Calculated properties

| Formula | Space group | Case | Method | Result | measured |
|---|---|---|---|---|---|
| Y2TaN3O | Immm, No. 71 | - | HISS | calculated smallest direct gap 1.775 eV; directionally averaged hole effective mass (harmonic mean) 0.324 mₑ | - |
| YScInN3 | Imm2 | -1.5% uniaxial strain along [001] | MS2 | calculated smallest direct gap 1.974 eV | - |
| Na2ThAs2 | P-3m1 | on the lattice of Na2ThP2 | HSE06 | calculated smallest direct gap 2.090 eV; isotropic shear modulus μ (Hill approximation) 32.52 GPa; isotropic Young's modulus in the Voigt–Reuss–Hill (VRH) scheme 83.83 GPa; elastic stiffness coefficient c11 120.2 GPa; elastic stiffness coefficient c12 45.92 GPa; elastic stiffness coefficient c13 44.43 GPa | - |
| Ba2CaS3 | P-3m1, No. 164 | - | r2SCAN50 | calculated smallest direct gap 5.904 eV | - |
| Cu6Si2O7 | C2/m | - | HSE06 | calculated smallest direct gap 1.553 eV; directionally averaged hole effective mass (harmonic mean) 2.547 mₑ | - |
| Zn6SSeTe4 | Cm | - | HSE06 | calculated smallest direct gap 2.080 eV | - |
| SrTa2O6 | P4/mmm | +2% biaxial strain in the (001) plane | r2SCANh | calculated smallest direct gap 4.004 eV; 50th-percentile optical transition energy 8.203 eV | unstrained SrTa2O6 (orthorhombic, Pnma): band gap = 4.4 eV |
| AgAuGa2Se4 | I-4 | - | rSCAN | calculated smallest direct gap 0.197 eV | - |
| SbAs3Se6 | P21/m | - | LDA | calculated smallest direct gap 0.613 eV | - |
| AuCuO | P21/m | -1% biaxial strain in the (100) plane | HSEsol | calculated smallest direct gap 1.420 eV | - |
| Ba2SnI6 | R-3m | - | r2SCAN+rVV10 | calculated smallest direct gap 2.278 eV | - |
| CaSn2S3 | P-3m1, No. 164 | - | HSE06 | calculated smallest direct gap 0.980 eV; 50th-percentile optical transition energy 4.013 eV | - |
| thortveitite-type indium germanate | - | - | Hartree-Fock | calculated smallest direct gap 12.84 eV | band gap = 4.43 eV |
| ordered Ge0.125Si0.875 | R-3m, No. 166 | - | HSE06 | calculated smallest direct gap 1.794 eV | - |
| CsPbBr3 (cesium lead bromide) | R-3c, No. 167 | - | r2SCAN | calculated smallest direct gap 2.294 eV | - |
| C4H6N4O3Se2 | P-1, No. 2 | (100)-plane biaxial strain: -2.4% | HISS | calculated smallest direct gap 4.660 eV; directionally averaged hole effective mass (harmonic mean) 4.515 mₑ | - |